Simulation summary

With r²SCAN+rVV10, we obtain for a Cl atom (in Cl3W; bonded to W; one of 3 alike) of the adsorbed product of the step WCl4* → WCl3* + Cl* (earlier: WCl5 dissociates at its bond to Cl) on clean Cu(111) (θ = 1.14 nm⁻²) (remark: the product may have lower forms) a bond length d(Cl-W) of 2.26 Å and a vertical offset Δz from the highest non-H atom of the pre-adsorption surface of 2.9 Å.

Calculations on a Cl atom (bonded to W; one of 2 alike) of intact adsorbed WO2Cl2 on α-cristobalite SiO2(101) with 4.9 single silanols per nm² (coverage 0.61 per nm²) with r²SCAN+rVV10 yield a bond length d(Cl-W) of 2.26 Å and a vertical offset Δz from the highest non-H atom of the pre-adsorption surface of 1.1 Å.

Calculations on a Cl atom (bonded to W, and to Ir of the surface; one of 4 alike) of intact adsorbed WCl6 on bare Ir(111) (coverage 0.98 per nm²) with r²SCAN+rVV10 (remark: at best metastable, as a reacted form is lower) yield a bond length d(Cl-W) of 2.60 Å, a Cl–Ir(surf) bond length of 2.35 Å and a vertical offset Δz from the highest non-H atom of the pre-adsorption surface of 2.4 Å.

Calculations on a Cl atom (in Cl2W; bonded to W) of reacted WCl6 (split into Cl2W (on Mo) and 4 × Cl (on Mo)) on bare Mo(110) (coverage 0.89 per nm²) with r²SCAN+rVV10 (remark: other products may be lower) yield a bond length d(Cl-W) of 2.28 Å and a vertical offset Δz from the highest non-H atom of the pre-adsorption surface of 3.8 Å.